When one impact of a neutral 15 eV Ar atom on a-SiO₂ bearing 4.1 Si–CH₃ groups per nm² (perpendicular incidence, aimed 0.1 Å off the highest Si atom, path 1.28 Å from H (1.7 Å above the top) and 1.40 Å from C (0.8 Å above the top), substrate at 0 K) is calculated with r²SCAN molecular dynamics (remark: not checked against measurements; one trajectory, not a mean; a learned potential made the glass), the outgoing angle of the reflected argon atom with respect to the surface normal is 35 degrees and the Ar scattering angle on reflection (0 = undeflected) is 145 degrees.